Computed values

- gaseous Si2H5(NiPr2)⁻, doublet, anion of: (diisopropylamino)disilane: ωB97X-D3(BJ) (remark: the ion is at best metastable) longest Si-H bond length 1.567 Å, Si-Si distance 2.423 Å